DFT results

Calculations on a Ga vacancy near the SiO$_{2}$ interface on both polar faces of GaN (3.9 Å into the GaN from interface 2 (N-face (000$\bar{1}$) GaN against SiO$_{2}$), site bonded to 4 N) with hybrid DFT (HSE06) (remark: one site in one model; the defect moves or rebonds away from this site; not converged with the cell's size; an unsure charge correction; this method missed its lab check) yield a vertical charge transition level above the GaN VBM (charge +4 → +3) of 0.83 eV, an E$_{rel}$ (q: +4 → +3, after the vertical transition) of 0.68 eV and a mass-weighted displacement ΔQ between charge states +4 and +3 of 2.5 amu^½ Å.